{"compound": "TiNbGaC", "space_group": "P63mc", "method": "r²SCAN", "room-temperature resistivity [μΩ cm]": 22.7}
{"compound": "Mg1 Rh1 Ru1 Zr1", "space_group": "No. 99", "method": "GGA-PBEsol", "room-temperature resistivity [μΩ cm]": 8.0}
{"compound": "In1 Sc2 Zn1", "space_group": "No. 63", "method": "GGA-PBEsol", "remark": "doubtful: the cells may differ in a second way, such as a distortion that only some of them made, so their differences needn't come from the stated change", "room-temperature resistivity [μΩ cm]": 30.4}
{"compound": "Mo1 P4 Ta2 W1", "space_group": "No. 156", "method": "GGA-PBEsol", "room-temperature resistivity [μΩ cm]": 29.8}